Calculated properties

| crystal | symmetry | functional | result |
|---|---|---|---|
| Sc₃CoC₄H | #71 | PBE | E_f -0.45 eV per atom |
| TlVCl₃ | #194 | r2SCAN+U+rVV10 | E_f -1.46 eV per atom |
| TlWSe₂Cl | #29 | r2SCAN | net magnetization 0.00 Bohr magnetons per atom |
| HfPd₂Cd | #225 | r2SCAN | E_f -0.62 eV per atom |
| Na2Mg(CO3)2 | R-3 | PBE0 | E_f -1.96 eV per atom |
| Heusler Rh₂MnGe | #225 | PBE | mean atomic volume 14.0 A^3/atom |
| Cs₂NpO₄ | #139 | HSE06 | calculated min. direct gap 3.33 eV |
| BaCo₂O₄ | #5 | HSE06 | electronic band gap at the HSE06 level 2.94 eV |
| LaNiO3 | R-3c | r2SCAN+U | E_f -2.48 eV per atom |
| MgZr₃Ga₂ | #51 | r2SCAN | E_f -0.47 eV per atom |
| EuGa₂H₈ | #2 | r2SCAN | mean atomic volume 11.3 A^3/atom |
| LiCaAu | F-43m | r2SCAN | mean atomic volume 25.9 A^3/atom |